Simulation summary

According to PBE+D3(BJ), SnGeS4 in I-4 has a conduction-band effective mass of 0.36 m_e.
According to PBE+D3(BJ), hafnium chloride (HfCl4) in P2/c has a conduction-band effective mass of 2.63 m_e.
At the r²SCAN+D3(BJ) level, niobium molybdenum rhenium sulfide (NbMoReS6) in Cm shows a conduction-band effective mass of 0.82 m_e.
According to r²SCAN+rVV10, HfZrGe2O8 in P422 (remark: doubtful) has a conduction-band effective mass of 1.50 m_e.
At the r²SCAN+D3(BJ) level, HfSSe in P2/m shows a conduction-band effective mass of 0.47 m_e.
At the PW91 level, Ti3SiO8 in C222 (remark: doubtful) shows a conduction-band effective mass of 0.83 m_e.
According to PBE, Na2LiN3C3O3 in Cm has a conduction-band effective mass of 0.67 m_e.
According to PBE+D3(BJ), a nanosheet of Sn2SSe3 in P21/m (1 layer) (remark: doubtful) has a conduction-band effective mass of 0.33 m_e.
At the PBEsol level, HgZn2SeTe2 in Imm2 (remark: doubtful: the gap is so narrow that the bands may be inverted) shows a conduction-band effective mass of 0.03 m_e.
According to PBE, In2AlP2Sb in Imm2 has a conduction-band effective mass of 0.07 m_e.
At the PBEsol level, Pb7S6Se in C2/m (remark: doubtful) shows a conduction-band effective mass of 0.13 m_e.
At the PBE level, LaYAl2O6 in R32 shows a conduction-band effective mass of 1.45 m_e.
At the r²SCAN level, a nanosheet of 1T-SnSe2 (2 layers) shows a conduction-band effective mass of 0.31 m_e.
At the PBE level, Pd3PtSe4S4 in P-1 (remark: doubtful: it relaxed to a cell whose proportions differ from the given one's by over 8%) shows a conduction-band effective mass of 0.60 m_e.
According to PBE, SnGe2N4 in P21/m has a conduction-band effective mass of 0.19 m_e.
At the PBEsol level, Mg4SSeTe2 in Pmm2 shows a conduction-band effective mass of 0.22 m_e.
According to revPBE, yttrium scandium aluminum nitride (YSc2AlN4) in Cm has a conduction-band effective mass of 0.27 m_e.
At the PBEsol level, Ca4Ti2SiGeO12 in I4/mmm (remark: doubtful) shows a conduction-band effective mass of 0.55 m_e.
According to LDA, Sc2AsPO8 in I-4m2 (remark: doubtful) has a conduction-band effective mass of 0.88 m_e.
According to LDA, HfPtSSe3 in Cm (remark: doubtful: the gap is so narrow that the bands may be inverted) has a conduction-band effective mass of 0.46 m_e.
At the PBEsol level, ScBr2Cl in Pm (remark: doubtful) shows a conduction-band effective mass of 1.18 m_e.
At the PBE+D3(BJ) level, CsPbI2Br perovskite in P4/mmm shows a conduction-band effective mass of 0.17 m_e.
According to PBE, Sc10InGaN12 in C2/m has a conduction-band effective mass of 0.26 m_e.
At the rev-vdW-DF2 level, a sheet of SnHfO3 in R-3 (2 layers) shows a conduction-band effective mass of 0.99 m_e.
At the PBE level, indium gallium aluminum phosphide (InGa2Al3P6) in Cm (remark: doubtful) shows a conduction-band effective mass of 0.35 m_e.
At the PBEsol level, PbCd5Se2S3Te in Cm shows a conduction-band effective mass of 0.28 m_e.
According to PBE+U, copper aluminum oxide (CuAl5O8) in Pmna has a conduction-band effective mass of 0.37 m_e.
At the r²SCAN+D3(BJ) level, Al7GaTe3Se3S2 in Pm shows a conduction-band effective mass of 0.58 m_e.
At the LDA level, BaSrLiReO6 in F-43m shows a conduction-band effective mass of 0.87 m_e.
At the PBE level, hafnium tin carbide (HfSn3C4) in P-43m shows a conduction-band effective mass of 0.62 m_e.
According to r²SCAN, a nanosheet of lead zinc oxide (PbZnO2) in P4mm (2 layers) has a conduction-band effective mass of 0.39 m_e.
According to LDA, Zn2SnSiO6 in R3 has a conduction-band effective mass of 0.27 m_e.